Calculations on C on O's site next to Ga on Zr's site in monoclinic ZrO2 in P21/c (charge 0, spin 1/2, on the O site with 3 Zr at a mean 2.09 Å, about C1 symmetry, nucleus: Zr with 7 O at 2.04 to 2.35 Å, 3.32 Å from the atom with the most spin) with HSE (remark: this charge is never the stable one; the isotropic part lacks core polarization) yield an axial hyperfine parameter b of ⁹¹Zr (defined by A∥ = a + 2b) of -1.58 MHz.